Computed values

1. ZrTi6Ge4 (R-3m), (0001) surface, 21.1 Å film: r2SCAN+SOC (remark: doubtful: it includes the strain energy of another functional's geometry) specific surface energy 1.8 J/m²
2. (10-10)-oriented YCu3Ga2 surface (P6_3/mmc, no. 194), 7.1 Å slab: r²SCAN specific surface energy 1.6 J/m²
3. (010)-oriented La2PdZn surface (P2_1/m, no. 11), 9.2 Å slab: HSE (remark: doubtful: it includes the strain energy of another functional's geometry) specific surface energy 0.8 J/m²
4. (11-20)-oriented In3Al2P4Sb surface (R3m, no. 160), 4.1 Å slab: GGA-PBEsol specific surface energy 0.6 J/m²